hydroxylated α-Al2O3(0001) surface with 15.3 bridging OH groups per nm², band of the antisymmetric C-H stretch of CH2 bonded to C and Si (mixed with the antisymmetric C-H stretch of CH3 bonded to C; one mode per cell) at the reacting site after the step O-H* + Si(nPr)Cl3 → O-Si(nPr)Cl2* + HCl, A_cell = 1.4 nm² / DFT-PBEsol (remark: not checked against measurements; the product may have lower forms) / infrared intensity I_⊥ (per cell, field perpendicular to the surface plane): 1.6 km/mol
SiH2I–I bond-breaking step SiH2I2* → SiH2I* + I* on Si-terminated CoSi2(111) with 1.3 iPr-amd nm⁻² preadsorbed, 1.49 nm² cell, iPr-amd: N,N'-diisopropylacetamidinate / harmonic transition-state theory on rev-vdW-DF2 (remark: this method missed its lab check on clean surfaces' barriers) / log10 k_fwd (s⁻¹) at 200 °C: 8.6 / log10 k_fwd (s⁻¹) at 300 °C: 9.1 / log10 k_fwd (s⁻¹) at 400 °C: 9.6 / log10 of the reverse rate constant in s⁻¹ at 300 °C, per site at unit coverages: -2.2 / common logarithm of the reaction probability per surface collision from the gas phase at 300 °C, layer blocking not included: -3.2